Compound  Case  Theory  Remark  Result
Co(0001) with a terrace Cl coverage of 7.1 nm⁻²  etch step *CoCl2 + *Cl → CoCl3(g) (the Co is an adatom, and takes Cl from the terrace), 0.84 nm² cell  rev-vdW-DF2//r²SCAN+rVV10  not checked against measurements; the open-shell product is less sure  overall barrier (largest rise from any state to a later one, desorption included) 1.64 eV
hydrogen-terminated silicon (111) with one Si-H bond per top-layer atom  etch step (*Si)SiH3 + H(g) → *Si• + SiH4(g) (H• breaking the last Si-Si back bond), 1.15 nm² cell  HSE06-D3(BJ)//r²SCAN+rVV10 with a CCSD(T) cluster correction  this method missed its lab check on barriers; no saddle was found; semilocal DFT tends to lower or remove radicals' barriers  overall barrier (largest rise from any state to a later one, desorption included) 0.21 eV
inward diffusion of H at the Al/Sc-terminated Al3Sc(111) surface  1.1 H atoms/nm², from its most stable site on the surface to that up to 2.15 Å deep  RPBE on rescaled rev-vdW-DF2 geometries  not checked against measurements  overall barrier (without zero-point energy) 0.68 eV
N out-diffusion at the Rh(100) surface  1.7 N atoms/nm², from its most stable site 2.15 to 4.3 Å deep to that up to 2.15 Å deep  BEEF-vdW on rescaled rev-vdW-DF2 geometries  -  overall barrier (without zero-point energy) 1.20 eV
Pt(111) with a terrace F coverage of 0.9 nm⁻²  etch step *Pt + *F → PtF(g) (the Pt is an adatom, and takes F from the terrace), 1.07 nm² cell  r²SCAN+rVV10  not checked against measurements; another form of the site takes a further ligand with no barrier; its electronic state is in doubt; the open-shell product is less sure; the saddle may be that of another motion  overall barrier (largest rise from any state to a later one, desorption included) 4.94 eV
migration of the C atom deeper into tetragonal WSi2 at its Si-terminated (112) surface  1.2 C atoms/nm², from its most stable site on the surface to that up to 2.15 Å deep  rev-vdW-DF2  not checked against measurements; a lower route may have been missed  overall barrier (without zero-point energy) 1.13 eV; zero-point correction to the barrier -0.04 eV; rate prefactor (300 °C) 1.1e+13 s⁻¹
4H-polytype SiC(0001) covered by H  reaction H(g) + H* → H2(g) (abstraction by a radical) at a surface Si atom, 0.98 nm² cell  RPBE//r²SCAN+rVV10  r2SCAN+rVV10 missed its lab check on barriers; no saddle was found  overall barrier (largest rise from any state to a later one, desorption included) 0.07 eV
hydroxylated α-cristobalite SiO2(101) surface with a single-silanol density of 4.9 OH/nm²  etch step (*O)3Si(CH3) + F(g) → (*O)3Si(CH2•) + HF(g) (F• taking H), 1.63 nm² cell  RPBE//r²SCAN+rVV10  r2SCAN+rVV10 missed its lab check on barriers; no saddle was found; semilocal DFT tends to lower or remove radicals' barriers  overall barrier (largest rise from any state to a later one, desorption included) 0.30 eV